DFT results

rev-vdW-DF2 run on Si(111), with one OH on each top Si atom, ordered monolayer of the aminosilane C8H21NSi (O-H* + R-SiMe2(NMe2) → O-SiMe2R* + HNMe2, R = butyl), grafting density 2.23 molecules/nm², 2 per simulation cell finished: number of tail bonds in the gauche conformation = 0 per cell, ⟨N_bonds⟩ (molecule–surface) = 1 per molecule, average adsorbate–substrate bond length d(Si–O) = 1.67 Å
RPBE//rev-vdW-DF2 run on reaction Si2Cl6* → 2 SiCl3* on Si-terminated tetragonal MoSi2(112) precovered with 3.2 N(CH3)2 per nm², 1.24 nm² surface supercell (remark: the clean surface's value is doubtful; DFT didn't follow the whole path; further bonds break past the saddle) finished: change in apparent activation energy relative to the clean surface, both measured from the gas phase = 2.82 eV